Simulation summary

| compound | symmetry | system | functional | remark | result |
|---|---|---|---|---|---|
| a-SiO2 (4.1 OH/nm²) | - | reaction O-H* + Ru(C6H6)(chd) → O-Ru(C6H6)(chd·H)* (Ru(C6H6)(chd) = (benzene)(1,3-cyclohexadiene)ruthenium) at a full inhibitor layer of bis(dimethylamino)dimethylsilane (bound by SiMe2(NMe2)2 + H* → SiC4H12N* + C2H7N; 2.1 per nm²), less one molecule per cell,, A = 1.45 nm², P = 10 Pa | transition-state theory on rev-vdW-DF2//r²SCAN+rVV10 | not checked against measurements; from a constrained structure, not a true saddle; one patch of a glass that a learned potential made; the reference layer relaxed to a lower form; the slab has a lower form; with estimated vibrations | activation energy for reaction out of the adsorbed state from the Arrhenius equation at 250 °C 1.89 eV; log10 k_fwd (k_fwd in s⁻¹, adsorbed reactant) at 250 °C -5.7; log10 of the rate constant of the reverse reaction in s⁻¹ at 250 °C 1.5; log10 of the forward rate per site in s⁻¹ at 250 °C, ignoring the reverse reaction -13.6 |
| gas-phase electron-impact dissociative ionization e + AsH2(NCO) → AsH2⁺ + NCO + 2e | - | - | PBE0-D3(BJ)//ωB97X-D3(BJ) | not checked against measurements | thermodynamic energy threshold E_thr at 0 K 12.66 eV |
| orthorhombic HfO2 | Pca21 | F atom occupying an O lattice site, charge 0, spin 1/2, on the O site with 3 Hf at a mean 2.10 Å, about C1 symmetry, nucleus: Hf with 7 O at 2.03 to 2.27 Å, 5.77 Å from the atom with the most spin | DD-PBE0 on HSE06 geometries | this charge is never the stable one; the electron may be partly the host's own | site spin magnetisation (Voronoi-cell integration) 0.004 electrons |
| reaction CHCHCO* + O* → CCHCO* + OH* on the Ru(0001) surface | - | - | harmonic transition-state theory on optB88-vdW//rev-vdW-DF2 | the same calculation in rev-vdW-DF2 missed its lab check on barriers | log10 of the forward rate constant in site⁻¹ s⁻¹ at 200 °C and unit coverages -2.5; log10 of the forward rate constant in site⁻¹ s⁻¹ at 300 °C and unit coverages 0.3; log10 of the forward rate constant in site⁻¹ s⁻¹ at 400 °C and unit coverages 2.2; log10 kb (s⁻¹ per site, unit coverages) at 300 °C 4.6 |
| bare Co(0001) slab | - | surface Co atom (bonded to 9 Co, and to N of the adsorbate; level with the adsorbate-free surface's top heavy atom; one of 2 alike) beside reacted NF3 (split into N (on Co) and 3 × F (on Co)), 1.19 nm⁻² coverage | RPBE ΔSCF on r²SCAN+rVV10 geometries | its lab check passed, but had no case like this; other products may be lower; about the mean of a spin-split line | EB(Co 2p3/2) − EB(substrate Co 2p3/2) 0.18 eV |
| low-density amorphous InGaZnO4 (5.24 g/cm³) | - | In atom (bonded to 5 O; 3.91 Å from the defect) at an O vacancy (charge +2; the missing O was bonded to 1 Ga and 2 Zn; nearest metals Zn at 1.9 Å, Zn at 2.0 Å, Ga at 2.2 Å, Zn at 3.3 Å and Ga at 3.5 Å) | LAK on r²SCAN geometries | such values missed their lab check, which had only other elements; a learned potential made the glass | QCC C_Q for In-115 151 MHz |
| amorphous InGaZnO_x (In/Ga/Zn molar ratio 1/1/4) | - | nearest metal to an H on metal at an O vacancy holding two H (charge 0) | r2SCAN | such values missed their lab check; a learned potential made the glass; some sites include a lasting rearrangement of the glass | ⁶⁷Zn QCC magnitude (C_Q), avg. of 5 sites where the metal is Zn 14.0 MHz; minimum magnitude of the ⁶⁷Zn quadrupolar coupling constant C_Q over 5 sites where that atom is Zn 9.5 MHz; max abs(C_Q) of ⁶⁷Zn over 5 sites where the atom is Zn 20.2 MHz; spread (1 s.d.) in the absolute value of the nuclear quadrupole coupling constant C_Q of ⁶⁷Zn among 5 sites where the atom is zinc 4.6 MHz |
| an extra Al atom in amorphous Na2Si2O5 | - | mean over cells' lowest sites | r²SCAN+rVV10 on r²SCAN geometries | not checked against measurements; a learned potential made the glass; charge or spin leaves the guest in some cells | donor level (0/+1) above Ev 3.89 eV |
| aqueous cleavage of the Al-N bond of [Al(OH)3-NH2]⁻ (a cluster model of AlN in an alkali) by water | - | hydrolytic cleavage in neat water with 3 additional explicit waters | LC-ωPBE-D3(BJ)/SMD//B3LYP-D4 | this method missed its lab check; the metal has fewer neighbors than in many solids, so may react far more easily than its film; the metal may hold too few waters; ωB97M-V's barriers on metals are below measured ones | largest free energy barrier at 25 °C measured from the reactants or any preceding minimum 8.0 kJ/mol; log10 of the Eyring rate constant per bond (s⁻¹) in pure water at 25 °C 11.4 |
| conversion of H2O and SiF(OH)(SiH3)2 to SiF(OH)2(SiH3) and SiH4 in an aqueous medium | - | purely implicit solvation in pure water, undissociated molecules at 1 M | PBE0-D3(BJ)/SMD//B3LYP-D4 | checked against only a few measurements | change in Gibbs energy on reaction at 25 °C -108.7 kJ/mol |
| initially clean Ir(111) after adsorption of 7.9 Br atoms per nm² | - | 0.76 nm^2 surface supercell | r²SCAN+rVV10 | this method missed its lab check on level shifts | Φ 5.47 eV; ΔΦ relative to the unmodified surface -0.17 eV |
| ZrO2/SiO2/(001) Si heterostructure | - | Zr atom (bonded to 6 O at 1.95 to 2.49 Å; 0.8 Å into the amorphous SiO2 from the SiO2/ZrO2 interface nearest the channel's lower face) in a stack | HSE06 | one small model of the interface | q_IAO(Zr) in the ground state 1.70 e |